{"compound": "TaTi2W5", "space_group": "C2/m", "system": "(001) biaxial strain, ε = +3%", "method": "PET-OMAD-S (machine-learned potential)", "remark": "without LO-TO splitting", "highest optical phonon frequency at Γ [1/cm]": 291}
{"compound": "TiN2O6F2", "space_group": "P-3", "method": "HSE06+D3", "remark": "without LO-TO splitting", "highest optical phonon frequency at Γ [1/cm]": 1098}
{"compound": "As2Ge2Te5", "space_group": "P-3m1", "system": "-0.75% uniaxial strain parallel to [11-20]", "method": "LDA", "remark": "without LO-TO splitting", "highest optical phonon frequency at Γ [1/cm]": 197}
{"compound": "ScZrRuCo", "space_group": "P4mm", "system": "+2.4% biaxial strain in the (100) plane, other dimensions held", "method": "PBEsol", "remark": "without LO-TO splitting", "highest optical phonon frequency at Γ [1/cm]": 284}
{"compound": "BMg3N3", "space_group": "P4/mmm", "system": "(001) biaxial strain, ε = -1.5%", "method": "r2SCAN", "remark": "without LO-TO splitting", "highest optical phonon frequency at Γ [1/cm]": 1789}
{"compound": "C4MoNbTi6", "space_group": "R3m", "method": "PBEsol", "remark": "without LO-TO splitting", "highest optical phonon frequency at Γ [1/cm]": 737}
{"compound": "Ag2Se", "space_group": "P-3m1", "method": "HSE03", "remark": "without LO-TO splitting", "highest optical phonon frequency at Γ [1/cm]": 105}
{"compound": "PtTa", "space_group": "Pmma", "method": "r2SCAN", "remark": "without LO-TO splitting", "highest optical phonon frequency at Γ [1/cm]": 176}
{"compound": "BeGe2P4Pb", "space_group": "I-4", "system": "using the BeCdGe2P4 cell parameters", "method": "PBEsol", "remark": "without LO-TO splitting", "highest optical phonon frequency at Γ [1/cm]": 567}
{"compound": "AsPRu4Si2Sr2", "space_group": "Amm2", "system": "-3% uniaxial strain parallel to [010]", "method": "r2SCAN", "remark": "without LO-TO splitting", "highest optical phonon frequency at Γ [1/cm]": 411}
{"compound": "C3Ge2Sn5", "space_group": "I-4m2", "method": "HSE06", "remark": "without LO-TO splitting", "highest optical phonon frequency at Γ [1/cm]": 556}
{"compound": "Cl3K2Tl", "space_group": "Immm", "method": "r2SCAN", "remark": "without LO-TO splitting", "highest optical phonon frequency at Γ [1/cm]": 145}
{"compound": "Ga2O7Si2", "space_group": "Fd-3m", "method": "PBEsol", "remark": "without LO-TO splitting", "highest optical phonon frequency at Γ [1/cm]": 924}
{"compound": "AlNb2", "space_group": "I4/mmm", "system": "using the Nb2In cell parameters", "method": "PBEsol+SOC", "remark": "without LO-TO splitting", "highest optical phonon frequency at Γ [1/cm]": 246}
{"compound": "Cu3Ta", "space_group": "Pm-3m", "method": "r2SCAN", "remark": "without LO-TO splitting", "highest optical phonon frequency at Γ [1/cm]": 177}
{"compound": "Hg2STe2Zn", "space_group": "Cm", "method": "PBEsol", "remark": "without LO-TO splitting", "highest optical phonon frequency at Γ [1/cm]": 294}
{"compound": "O6ScTaZr", "space_group": "P4_2nm", "system": "(001) biaxial strain, ε = +1.2%", "method": "PBEsol", "remark": "without LO-TO splitting", "highest optical phonon frequency at Γ [1/cm]": 798}
{"compound": "Al2Cd3Te6", "space_group": "R3", "system": "using the Zn3Al2Te6 cell parameters", "method": "PBEsol", "remark": "without LO-TO splitting", "highest optical phonon frequency at Γ [1/cm]": 320}
{"compound": "Cu4FeS4", "space_group": "I-42m", "system": "+2% uniaxial strain parallel to [001]", "method": "r2SCAN", "remark": "without LO-TO splitting", "highest optical phonon frequency at Γ [1/cm]": 365}
{"compound": "AlAu2", "space_group": "C2/m", "method": "HSE06", "remark": "without LO-TO splitting", "highest optical phonon frequency at Γ [1/cm]": 287}
{"compound": "CN3V4", "space_group": "P2/m", "method": "MACE-MPA-0 (machine-learned potential)", "remark": "without LO-TO splitting", "highest optical phonon frequency at Γ [1/cm]": 563}
{"compound": "Bi2O2Se", "space_group": "I4/mmm", "system": "(110) biaxial strain, ε = -3%", "method": "PBEsol", "remark": "without LO-TO splitting", "highest optical phonon frequency at Γ [1/cm]": 480}
{"compound": "AsO4Sb", "space_group": "I4_1/a", "method": "r2SCAN", "remark": "without LO-TO splitting", "highest optical phonon frequency at Γ [1/cm]": 789}
{"compound": "SnGeSi", "space_group": "P3m1", "system": "+2% biaxial strain in the (0001) plane", "method": "PBEsol", "remark": "without LO-TO splitting", "highest optical phonon frequency at Γ [1/cm]": 438}